Compound; Case; Theory; Remark; Result
scission of surface-bound CCCCC into surface-bound CCC and C2 on Rh(111); -; optB88-vdW//rev-vdW-DF2; not checked against measurements; ΔE_rxn (species adsorbed separately) 0.23 eV
MeOH adsorbed on hydroxylated α-Al2O3(0001), with 15.3 bridging OH per nm²; 0.73 intact molecules per nm²; r2SCAN+rVV10; -; "net Bader charge of the adsorbate -0.03 e; E_vac(after adsorption) − E_vac(before adsorption) 0.16 eV"
cleavage of the Ga–As bond by HCl in water for the Ga(OH)2(H2O)-AsH2 cluster model of GaAs; direct reaction with 1 M pre-associated etchant without forming an adduct, 3 extra explicit solvent waters; PBE0-D3(BJ)/SMD//B3LYP-D4; "this method missed its lab check; the change with temperature is unreliable; a lower path may exist; the metal has fewer neighbors than in many solids, so may react far more easily than its film; the metal may hold too few waters; ωB97M-V's barriers on metals are below measured ones"; log10 of the reaction rate per bond in 1/s from the Eyring equation at 80 °C with the preassociated etchant complex at 1 M 1.0
metathesis reaction GeCl4 + BH3 → GeHCl3 + BH2Cl in the gas phase; -; ωB97M-V//ωB97X-D3(BJ); not checked against measurements; 298 K activation enthalpy for the singlet channel measured from the separated-reactant asymptote 44.7 kJ/mol